Simulation summary

a (10-10)-oriented Ta$_{2}$Co$_{3}$Sn surface (#194) (8.6 Å film) was studied in HSE06 hybrid DFT, where its N(E) within ~0.2 eV of E$_{F}$ equals 0.625 states/eV per atom. Sn on the Ga site in Zr$_{5}$Co$_{2}$Ga (#140) (1 in 4) was studied in vdW-DF-C09, where its N(E) within ~0.4 eV of E$_{F}$ equals 1.188 states/eV per atom.